Calculated properties

Q: What does r2SCAN meta-GGA give for an O atom (bonded to 4 In; 2.49 Å from the defect) at an O vacancy holding two H (charge +2; as one H on metal and a hydroxyl; the missing O was bonded to 2 In and 1 Ga; nearest metals Ga at 1.9 Å, In at 2.3 Å, In at 2.3 Å, Ga at 3.6 Å and In at 3.7 Å) in amorphous oxide of In and Ga in the atomic ratio 1:1 (remark: not checked against measurements; a learned potential made the glass; without the cell's charged background, about 0.2 eV higher per unit of positive charge; with the core hole its sign may differ)?
A: The O 1s binding energy shift in the initial-state approximation, relative to the O mean in the pristine film is 0.88 eV and the initial-state O 1s core-level binding energy shift relative to the same atom in the defect-free structure is 0.74 eV.

Q: What does HSE06-D3(BJ)//r2SCAN+rVV10 give for the reaction AsH3(g) → AsH2* + H* (dissociative adsorption; AsH2 goes to the Ge adatom and H to the Ge rest atom) at an adatom and the nearest rest atom (bare Ge and bare Ge) on clean Ge(111)-(2×2) with adatoms (A = 1.66 nm² per surface cell) (remark: not checked against measurements)?
A: The adsorption energy before reaction (negative if bound) is -0.41 eV and the reaction energy from separated reactants to product is -1.27 eV.

Q: What does rev-vdW-DF2 give for PF2(a) → PF(a) + F(a) on the Rh(111) facet (remark: not checked against measurements)?
A: The reaction energy for separately adsorbed reactants and products is 0.37 eV.

Task: estimate the DFT (PBEsol) result for a single Ni atom adsorbed on W(100) (remark: the same calculation in r2SCAN+rVV10 missed its lab check on metal adatoms).
Answer: Eb of the adatom relative to the free atom (negative = bound) -5.903 eV

Task: estimate the LAK on r2SCAN geometries result for an H atom (neighbours Ga at 1.57 Å (which has 4 O); nearest O at 2.47 and 2.57 Å) at interstitial H (charge -1; as H on metal; nearest metals Ga at 1.6 Å, Ga at 2.8 Å, Ga at 2.9 Å, Ga at 3.0 Å and Ga at 3.2 Å) in amorphous-phase Ga2O3 (remark: such values missed their lab check, which had only other elements; a learned potential made the glass; usually not the lowest form at this charge).
Answer: ²H quadrupole coupling C_Q (eQV_zz/h) 0.072 MHz and quadrupolar asymmetry 0.10

Q: What does r2SCAN meta-GGA give for a Ga atom (bonded to 4 O; 3.99 Å from the defect) at interstitial H (charge -1; as a hydroxyl; nearest metals Zn at 2.4 Å, Ga at 2.4 Å, Ga at 2.9 Å, Ga at 3.1 Å and Ga at 3.6 Å) in amorphous Ga-Zn oxide (Ga:Zn = 5:1) (remark: not checked against measurements; a learned potential made the glass; metals trap two of the electrons, and in HSE06 such forms are almost never as stable as charge +1; includes a lasting rearrangement of the glass; without the cell's charged background, about 0.2 eV higher per unit of positive charge; with the core hole its sign may differ)?
A: The Ga 1s binding energy shift in the initial-state approximation, relative to the Ga mean in the pristine film is 0.28 eV and the initial-state Ga 1s core-level binding energy shift relative to the same atom in the defect-free structure is 0.08 eV.

Q: What does ωB97M-V//ωB97X-D3(BJ) give for gaseous TiMeCl3 (name: trichloro(methyl)titanium)?
A: The C 2p character of the orbital vacated on vertical ionization is 61 %, the Ti 3d character of the orbital vacated on vertical ionization is 26 %, the H 1s character of the orbital vacated on vertical ionization is 4 % and the RMS radius of the orbital vacated by vertical ionization is 1.3 Å.

Task: estimate the r2SCAN meta-GGA result for O-for-N substitution in the TiN(001)/a-ZrO2/TiN(001) stack (excess O: 5.2 nm⁻²) (4.3 Å into the electrode, measured from interface 1, bonded to 6×Ti, 8.6×10¹³/cm²) (remark: one site in one model).
Answer: closest-neighbor bond length of the O atom, to Ti 2.19 Å and Q_Bader(O) -1.47 e

Q: What does PBE0-D3(BJ) give for the gas-phase reaction RhBr3 + H2 → RhHBr2 + HBr (remark: not checked against measurements; a ground state's spin is unsure)?
A: The enthalpy of reaction at 298 K is 17.3 kJ/mol and the ΔrS(298 K, 1 bar) is 35 J/(mol K).

Task: estimate the PBE0-D3(BJ) result for the gas-phase reaction CoCl2(AsH3) → CoCl2 + AsH3.
Answer: interatomic distance from cobalt to the arsenic atom of the leaving ligand in the reactant 2.511 Å, cumulative Wiberg-Mayer bond order of the leaving ligand to the remaining fragment 0.35, relaxed force constant of the cleaved bond, before cleavage 63 N/m, QTAIM charge of the leaving ligand in the reactant 0.18 e and De (frozen fragment geometries) 82 kJ/mol

Q: What does r2SCAN+rVV10 give for wurtzite AlN with Sc on 25% of the cation sites (stress-free, one quasi-random Al36Sc12N48 cell, single domain)?
A: The clamped-ion piezoelectric coefficient e33 is -0.50 C/m2, the e33 − e33^(0), with e33^(0) the clamped-ion term is 2.75 C/m2 and the clamped-ion component C33 of the elastic tensor is 389 GPa.

Task: estimate the harmonic transition-state theory on optB88-vdW//rev-vdW-DF2 result for the reaction AlH2(acac)* → AlH2* + acac* on Al-terminated θ-CuAl2(001) (acac: acetylacetonate) (remark: the same calculation in rev-vdW-DF2 missed its lab check on barriers; DFT didn't follow the whole path).
Answer: log10 of the reactive sticking coefficient at 300 °C 0.0

Task: estimate the HSE06 (relaxed in HSE06) + transition-state theory with r2SCAN prefactors result for hydrogen interstitial (H_i) in amorphous In-Ga oxide with In:Ga = 1:5 (mean value over the sites) (remark: a learned potential made the glass; not checked against measurements; in r2SCAN it would probably ionise first at some sites).
Answer: common logarithm of the jump frequency in s⁻¹ for the lowest-barrier H migration step among metal cations, charge state -1, at 100 °C 2.4, common logarithm of the jump frequency in s⁻¹ for the lowest-barrier H migration step among metal cations, charge state -1, at 250 °C 5.5 and common logarithm of the jump frequency in s⁻¹ for the lowest-barrier H migration step among metal cations, charge state -1, at 400 °C 7.2

Q: What does r2SCAN+rVV10 give for the band of the Hf-N stretch of N bonded to two C and Hf (mixed with the rock of CH3 bonded to N; one mode per cell) at the reacting site before the step O-Hf(C5H5)(NMe2)2* → O-HfH(C5H5)(NMe2)* + MeN=CH2 (earlier: HfCp(NMe2)3 binds at O-H and loses NMe2 as HNMe2) on SiO2(101) (α-cristobalite, 4.9 single silanols/nm²) (in-plane cell area of 1.6 nm²) (remark: not checked against measurements)?
A: The per-cell infrared absorption intensity for light polarized normal to the surface is 0.1 km/mol.

Task: estimate the r2SCAN meta-GGA result for interstitially incorporated Ge in amorphous W2N (initial guess: largest voids, structure relaxed, mean across sites) (remark: this method missed its lab check; a learned potential made the glass; the glass settled further at some sites; single hops understate the barrier to diffusion).
Answer: activation energy of the lowest-barrier elementary jump 1.81 eV and E_sol(TS) of the lowest-barrier hop, ref. bulk Ge 2.54 eV

Q: What does r2SCAN+rVV10 give for a Ga DB (As_2O back-bonded) near Al2O3/In0.5Ga0.5As(001) with cation termination (0.5 Å into the In0.5Ga0.5As from interface 2, the lower cation-terminated (001) face of In0.5Ga0.5As against Al2O3, total charge 0, reaction: Ga• + H2 → Ga-H + H) (remark: one path at one site in one model; the released atom ends up bonded, not free; the end is hardly a minimum; not checked against measurements)?
A: The final-state energy on the reaction path, measured from the unreacted neutral dangling bond and isolated H2 is 0.86 eV.

Q: What does r2SCAN meta-GGA give for interstitial P in 3C-SiC (space group F-43m) (remark: this charge state isn't settled)?
A: The nearest-neighbour P–C distance, charge state +1 is 1.74 Å.

Q: What does PBEsol ΔSCF on r2SCAN+rVV10 geometries give for an F atom (in C5H3F6O2; bonded to C; one of 6 alike) of reacted hexafluoroacetylacetone (enol) (turned into C5H3F6O2 (with H from the slab, on Si)) on H–Si(111) (one Si–H bond per top-layer atom) (θ = 0.87 nm⁻²) (remark: its lab check passed, but had no case like this; other products may be lower)?
A: The F 1s BE (vs. E_vac of the adsorbate-free surface, one-point calibration to experiment) is 692.74 eV.

Task: estimate the ωB97M-V/SMD//B3LYP-D4 with 12 explicit outer waters result for aqueous-phase [Zr(C2H3O2)(OH)3(H2O)2] (octahedral, singlet, ligand bound by 1 carboxyl O; ligand, in any protonation state: acetate).
Answer: total IAO charge of the explicit outer hydration shell -0.03 e

Q: What does CCSD(T)//PBE0-D3(BJ) give for the gas-phase reaction ZnMe(NMe2) → ZnHMe + MeN=CH2 (remark: not checked against measurements)?
A: The one-step activation enthalpy at 298 K is 172.9 kJ/mol.

Task: estimate the rev-vdW-DF2 result for CH3C(C)CHCC adsorbed on Ru(0001).
Answer: adsorbate net charge from Bader charge analysis -1.13 e, change in work function due to adsorption of one adsorbate per 1.02 nm² -0.66 eV and wavenumber of the stiffest harmonic adsorbate mode 3026 cm⁻¹

Q: What does r2SCAN meta-GGA give for Ga on Sn's site next to Ta on Sn's site in rutile SnO2 (space group P42/mnm) (charge 0) (remark: such values missed their lab check)?
A: The ΔEB(O 1s) relative to the perfect crystal (initial state, mean of 2 atoms 1.3 Å from the defect centre) is 0.14 eV, the ΔEB(O 1s) relative to the perfect crystal (initial state, mean of 2 atoms 2.5 Å from the defect centre) is -0.20 eV, the ΔEB(O 1s) relative to the perfect crystal (initial state, mean of 2 atoms 2.6 Å from the defect centre) is 0.25 eV, the ΔEB(O 1s) relative to the perfect crystal (initial state, mean of 2 atoms 3.3 Å from the defect centre) is -0.35 eV, the ΔEB(O 1s) relative to the perfect crystal (initial state, mean of 2 atoms 3.5 Å from the defect centre) is 0.08 eV and the ΔEB(O 1s) relative to the perfect crystal (initial state, mean of 2 atoms 3.9 Å from the defect centre) is -0.04 eV.

Q: What does PBE0-D3(BJ)/SMD//B3LYP-D4 give for Si–O bond cleavage in SiF3-OSiH3 (a cluster model of SiO2) by HF together with H3O⁺ in aqueous solution (3 additional explicit water molecules, 1 M preassociated etchant, alternative associative pathway, not the lowest path found) (remark: this method missed its lab check)?
A: The Gibbs free energy barrier at 25 °C (largest rise from the reactants or any preceding minimum) is 54.8 kJ/mol.

Q: What does B3LYP-D4/C-PCM with no outer waters give for [Ge(HO2)(OH)5]²⁻ dissolved in water (octahedral, singlet, ligand bound by 1 O, protonated at O; ligand, in any protonation state: peroxide)?
A: The highest ν_harm is 3808 cm⁻¹.

Task: estimate the r2SCAN ΔSCF on HSE06 geometries result for the mean line of the regular O atoms inside the amorphous Al2O3 in a stack of a-Al2O3 on a-In3GaZn2O8 (remark: one small model of the interface; includes this model's interface dipole).
Answer: ΔBE(O 1s) vs. the amorphous In3GaZn2O8 interior mean 0.97 eV

Task: estimate the DFT (PBEsol) result for polar orthorhombic (Pca21) HfO2 with Sc on 6.25% of the cation sites and compensating vacancies on 1.56% of the O sites ((001) film, -3% biaxial strain, Hf30Sc2O63 SQS cell, homogeneous polarization switching via Pbcm with O crossing the cation planes) (remark: the same calculation in r2SCAN+rVV10 missed its lab check; real films switch at far lower fields).
Answer: intrinsic switching field from the maximum slope of the energy path, forward 19.9 MV/cm and intrinsic coercive field from the maximum slope of the switching path, backward 21.5 MV/cm

Task: estimate the r2SCAN+rVV10 result for the reaction Zr(HCOO)3* + F* + HCOOH(g) → Zr(HCOO)4* + HF(g) at a top Zr atom (originally bonded to 6 F) on β-ZrF4 (100) facet (surface area of 1.54 nm² per cell) (remark: not checked against measurements; a state may be metastable).
Answer: ΔE of ligand uptake 0.59 eV

Q: What does HISS give for the nitrogen-on-oxygen substitutional defect in amorphous indium-gallium-zinc oxide (In:Ga:Zn molar ratio of 5:1:6) (where the removed O had bonds to In (2.03 and 2.09 Å) and Zn (2.05 and 2.44 Å)) (remark: a learned potential made the glass; not checked against measurements, and a related check on crystals missed; a single hole may be bound too weakly; one site in one model)?
A: The effective electron correlation energy (U) is -0.12 eV.

Q: What does CCSD(T)//ωB97M-V give for the gas-phase reaction WBr6 + H2 → WHBr5 + HBr (remark: not checked against measurements)?
A: The one-step barrier height in enthalpy at 298 K with respect to the free reactants is 88.8 kJ/mol.

Q: What does TASK give for interstitial H near the interface of Si3N4 with Al0.25Ga0.75N of either polarity (1.2 Å into the Al0.25Ga0.75N from interface 1, the metal face, (0001), of Al0.25Ga0.75N against Si3N4, bonded to 1 N at charge +1, bonded to 2 Al + 1 Ga at charge -1) (remark: one site in one model; its depth differs with its charge; the same calculation in HSE06 missed its lab check)?
A: The +1/-1 CTL relative to the Al0.25Ga0.75N VBM is 2.59 eV.

Task: estimate the one-shot HSE06 on r2SCAN+rVV10 orbitals and geometries result for a vacuum-separated ZrO2 (100) slab containing 6 cation layers and constructed from the monoclinic structure (space group P21/c) (1 O replaced by 2 F apiece on each surface per 28 Å² cell) (remark: not checked against measurements).
Answer: surface energy σ (mean of both faces, relative to the crystal and free HF and H2O at 0 K) 0.30 J/m², formation energy relative to bulk monoclinic P21/c and gas-phase HF and H2O at 0 K 87.5 meV per cation, surface reaction energy for HF on the bare film, per O swapped for 2 F with H2O eliminated (negative if downhill) -2.286 eV and ΔIP vs. bare film (bulk VBM reference, mean of both surfaces) 1.18 eV

Task: estimate the r2SCAN meta-GGA result for an O atom (bonded to 1 In, 1 Ga and 1 Zn; 3.09 Å from the defect) at an O vacancy holding one H (charge +1; as H on metal; the missing O was bonded to 2 In and 2 Zn; nearest metals Zn at 1.9 Å, In at 2.0 Å, In at 2.4 Å, Zn at 2.5 Å and Zn at 3.8 Å) in amorphous-phase InGaZnO4 (remark: not checked against measurements; a learned potential made the glass; without the cell's charged background, about 0.2 eV higher per unit of positive charge; with the core hole its sign may differ).
Answer: O 1s binding energy shift in the initial-state approximation, relative to the O mean in the pristine film -0.14 eV and initial-state O 1s core-level binding energy shift relative to the same atom in the defect-free structure 0.19 eV